First-principles data

| formula | space group | system | theory | remark | result |
|---|---|---|---|---|---|
| formation of [Cu(H3SiO4)2(H2O)4] from [Cu(H3SiO4)(H2O)5]⁺ and H3SiO4⁻ in aqueous solution with loss of H2O | - | ligand, in any protonation state: silicate | r2SCAN-D4/SMD//B3LYP-D4 with no outer waters | the same calculation in ωB97M-V/SMD missed its lab check; the method's mean absolute error on like measurements is 8.8 log units | log stability constant (log₁₀ K) at 25 °C 9.4 |
| the gas-phase dissociation Hmmp → mmp + H | - | parent molecule: 1-methoxy-2-methyl-2-propanol, mmp: 1-methoxy-2-methyl-2-propoxyl radical | B2GP-PLYP-D3(BJ)//ωB97X-D3(BJ) | not checked against measurements | bond dissociation energy (BDE) at 0 K 4.49 eV |
| single gas-phase pair of neutral Al and Co atoms | - | best candidate found for the electronic ground state | scalar-relativistic r2SCAN | - | HOMO level at 0.15 Å separation -4.17 eV; HOMO level at 0.2 Å separation -4.17 eV; HOMO level at 0.25 Å separation -2.95 eV; HOMO level at 0.3 Å separation -5.67 eV; HOMO level at 0.35 Å separation -5.50 eV; HOMO level at 0.4 Å separation -5.18 eV |
| amorphous Ga-Zn oxide (Ga:Zn = 2:1) | - | O atom (bonded to 2 Ga and 1 Zn at 1.83 to 2.07 Å), defect-free, quenched sample 1 | HSE06 on r2SCAN geometries | such values missed their lab check; a learned potential made the glass | ¹⁷O QCC (C_Q) 4.44 MHz |
| amorphous In-Ga-Zn-O (In:Ga:Zn = 3:1:1) | - | H atom (of a hydroxyl; nearest O at 0.975 and 2.18 Å; its O has In at 2.13 Å (which has 6 O), In at 2.18 Å (6 O), In at 2.25 Å (6 O)) at interstitial H (charge +1; as a hydroxyl; nearest metals In at 2.4 Å, In at 2.5 Å, In at 2.6 Å, Ga at 3.1 Å and In at 3.1 Å) | LAK on r2SCAN geometries | such values missed their lab check, which had only other elements; a learned potential made the glass | quadrupolar coupling C_Q(²H) 0.267 MHz; EFG tensor asymmetry 0.01 |
| CH3Cl on hydroxylated α-Al2O3(0001) with 15.3 bridging OH per nm² | - | molecularly adsorbed at 0.73 per nm² | ωB97M-V//r2SCAN+rVV10 | not checked against measurements | binding energy to the surface (negative if bound) -0.39 eV |
| S in place of one Si atom in the top plane of the Si-terminated MnP-type RhSi(011) surface | - | axes b < a < c | r2SCAN+rVV10 on rescaled rev-vdW-DF2 geometries | the same calculation in rev-vdW-DF2 missed its lab check on pure metals; reference state: run without spin, though it may be magnetic | E_segr from a like site at 4.2 Å depth to this site (negative if exothermic) -1.43 eV |
| gaseous TiF3Cl | - | name: chlorotrifluorotitanium | B2GP-PLYP-D3(BJ)//ωB97X-D3(BJ) | not checked against measurements | adiabatic ionisation potential (AIP) 12.04 eV; electron affinity (vertical) 1.15 eV; AEA 2.03 eV; first VDE of the corresponding monoanion 2.78 eV |
| fluorosilicate glass (SiOF) with 7 atomic percent fluorine (model composition Si36F8O68) | - | reaction Si-F + HCl → Si-Cl + HF of one molecule with one Si-F bond, at one 1.58 Å bond picked for a low product, with the attacked Si bonded to 1 F and 3 O, and the leaving F to 1 Si, with the molecule beside it, before it reacts | r2SCAN+rVV10 | the glass is a bond-switching model | Bader charge on the attacked Si atom 3.28 e; Bader charge of the leaving fluorine -0.84 e; q_Bader(Cl of the molecule) -0.33 e; Bader effective charge of the H atom that undergoes transfer 0.34 e |
| gas-phase reaction Al(CH3CH(CH2)CH3)2(MeCp) → Al(CH3CH(CH2)CH3)2 + MeCp | - | - | a collision-limit estimate on ωB97M(2)//PBE0-D3(BJ) with Lindemann falloff | not checked against measurements | log k upper limit (base 10, k in s⁻¹) at 300 °C and 100 Pa N2 -10.7 |
| 4H-SiC | P63mc | N-for-C substitution neighboring an O interstitial, 4H polytype, charge 0, spin 1/2, on the quasi-cubic site of C, about Cs symmetry, nucleus: C with 4 Si at 1.88 to 1.90 Å, 3.57 Å from the atom with the most spin | r2SCAN on HSE06 geometries | this charge is never the stable one; in a test radical the isotropic part was over 25% off the all-electron value | A_iso(¹³C) 20.3 MHz; dipolar ¹³C hyperfine coupling constant T (A∥ = a_iso + 2T) 0.16 MHz |
| clean Si(001)-(2×1) surface | - | gain peak (mostly the Si-H stretch of SiH bonded to Ge and two Si) in the infrared difference spectrum (after less before, reacting groups only, field normal to the surface, 20 cm-1 line width) of the step SiH2Cl2(g) → SiHCl2* + H* (at the two atoms of one dimer (bare Si and bare Ge)), cell area 2.4 nm² | r2SCAN+rVV10 | not checked against measurements; this method's intensities are noisy on Si and Ge, and weak ones by twofold or more; the product may have lower forms | integrated absorption intensity A gained per cell, as for one IR line of equal height 10 km/mol |
| zinc blende ZnS | F-43m | Cl-for-S substitution, minimum-energy configuration at every charge state | DD-r2SCAN | not checked against measurements | relaxation volume for q = +1, E_F at the VBM 8.2 Å³; relaxation volume ΔV_rel of the +1 charge state, Fermi energy at the conduction band edge 18.1 Å³; dE_f/dε_∥ ((001) biaxial strain, tension positive, charge state +1, E_F = E_VBM) -33 meV/%; slope of defect formation energy vs. tensile strain, uniaxial stress along [110], charge +1, Fermi level at the valence band edge -17 meV/% |
| C2H5* → CH3* + CH2* on Mo(111) | - | - | r2SCAN+rVV10//rev-vdW-DF2 | the same calculation in rev-vdW-DF2 missed its lab check | activation energy from the adsorbed reactant 1.17 eV |
| amorphous Al2O3 on single-layer MoS2 | - | O dangling bond (backed by one Al) with F in place of the O (charge 0; 0.8 Å into the amorphous Al2O3 from the interface; nearest its centre are F at 0.0 Å, Al at 1.7 Å and H at 2.5 Å) in a stack | PBEsol on HSE06+D3(BJ) geometries | atoms' shifts narrowly missed their lab check; one small model of the interface | initial-state Al 2p binding energy shift due to the defect, for a single atom 1.7 Å from the defect centre 0.09 eV; initial-state O 1s binding energy shift due to the defect, for a single atom 2.7 Å from the defect centre -0.02 eV; initial-state O 1s binding energy shift due to the defect, for a single atom 2.8 Å from the defect centre 0.02 eV; defect-induced ΔE_B(O 1s) (initial state, one atom 2.9 Å from the defect center, lower of 2 distinct values there) -0.06 eV; defect-induced O 1s core-level binding energy shift (initial-state approximation, single atom at 2.9 Å from the defect centre, higher-valued of 2 groups there) 0.02 eV; initial-state S 2p binding energy shift due to the defect, for a single atom 3.0 Å from the defect centre -0.11 eV |
| cleavage of the Si-H bond in SiH3-H by aqueous F⁻ | - | 1 M etchant, 3 more waters treated explicitly, associative channel | ωB97M-V/SMD//B3LYP-D4 | this method missed its lab check; the change with temperature is unreliable | ΔG‡(80 °C, largest rise from reactants or any earlier minimum) 116.6 kJ mol⁻¹; common logarithm of the transition-state theory (TST) rate per bond per second in 1 molar etchant at 80 °C -4.4 |